Computed values

We ran r²SCAN on a Zn atom (neighbours O at 1.84, 1.90 and 1.96 Å; nearest metal In at 2.83 Å; 2.94 Å from the defect) at an O vacancy (charge +2; the missing O was bonded to 1 In, 1 Ga and 1 Zn; nearest metals In at 2.6 Å, Zn at 2.9 Å and Zn at 3.4 Å) in a-InGaZnO$_{4}$ at a low density of 5.24 g/cm³ (remark: such values missed their lab check; a learned potential made the glass; includes a lasting rearrangement of the glass) and found that its quadrupole coupling C_Q of ⁶⁷Zn is 48.9 MHz and its field-gradient asymmetry η is 0.56.